Ca₂InNi₂ (Immm, #71) by r2SCAN meta-GGA → bulk modulus 63 GPa
O₁₅P₅V (P2₁/m, #11) by HSE06 hybrid DFT → max. abs. magnetic moment per V atom (within atomic spheres) 0.79 μB, max. abs. magnetic moment per O atom (within atomic spheres) 0.38 μB
Cl₆LiRbTi (P312, #149) by r²SCAN+rVV10 → E_above_hull 46 meV per atom, atomisation energy per atom 3.74 eV atom⁻¹, crystallographic density Dx 2.34 g/cm3
MgRhSr (I4/mmm, #139) by r2SCAN meta-GGA → average QTAIM atomic volume of Sr 22.4 Å3, average QTAIM atomic volume of Mg 7.8 Å3, average QTAIM atomic volume of Rh 42.8 Å3
Er₃Ru₄Si₁₂ (Cmce, #64) by r2SCAN meta-GGA → Bader partial charge averaged over Er sites 1.67 e, Bader partial charge averaged over Ru sites -1.16 e, Bader partial charge averaged over Si sites -0.03 e
YVPd6 (P4/mmm) by r2SCAN meta-GGA → atomic volume 15.8 Å³ per atom
Pd₈Sb₂Te (C2/m, #12) by r2SCAN meta-GGA → calculated bandgap 0.00 eV
Ca₂Ga₄Pt₃Si (P4̄m2, #115) by r2SCAN meta-GGA → EFG tensor eigenvalue Vzz for Ca 1.74 ×10²¹ V/m², Ca quadrupolar asymmetry parameter ηQ 0.24, absolute value of eQV_zz/h at the calcium nucleus 1.72 MHz, position of the highest-frequency peak in the calcium NQR spectrum 0.366 MHz, EFG tensor eigenvalue Vzz for Si -3.64 ×10²¹ V/m², Si quadrupolar asymmetry parameter ηQ 0.00
PdCm₄O₇ (P1̄, #2) by r2SCAN meta-GGA → atomic volume 14.7 Å³ per atom
PtAlSi (F-43m) by r2SCAN meta-GGA → atomic volume 16.2 Å³ per atom
alpha-zirconium diantimonide by r2SCAN meta-GGA → Drude plasma energy ħΩ_p 1.60 eV, r.m.s. Fermi speed 3.94 ×10⁵ m/s, ρ0λ product 80.7 ×10⁻¹⁶ Ω m², ωp,min 1.21 eV, maximum plasma frequency 1.97 eV, ρλ product along the best axis 56.2 ×10⁻¹⁶ Ω m²
CHf₂Te (R3m, #160) by r2SCAN meta-GGA → CIELAB lightness L* 70, a* 2, CIELAB b* 4, CIELAB chroma C* 5
YAgTe2 (P3m1) by r²SCAN+rVV10 → B/G 3.89, longitudinal elastic wave velocity (vl) 3.33 km s⁻¹, sound velocity vT (shear mode) 1.46 km s⁻¹, average sound velocity 1.65 km s⁻¹, ΘD 155 K, minimum lattice thermal conductivity 0.35 W/(m K)
BiGa₂Mg₅ (I4/mcm, #140) by r2SCAN meta-GGA → wavelength of the dip in reflectivity 670 nm, reflectivity at the dip 60 %
Ti3NiIr2InAl2 (Amm2) by r2SCAN meta-GGA → average QTAIM atomic volume of Ti 10.0 Å3, average QTAIM atomic volume of Ni 21.1 Å3, average QTAIM atomic volume of Ir 26.3 Å3, average QTAIM atomic volume of In 18.3 Å3, average QTAIM atomic volume of Al 7.8 Å3
Ba₄Cu₂La₂O₉ (P4̄n2, #118) by r2SCAN meta-GGA → minimum copper–oxygen bond distance d_min 1.96 angstrom, minimum lanthanum–oxygen bond distance d_min 2.31 angstrom, minimum barium–oxygen bond distance d_min 2.63 angstrom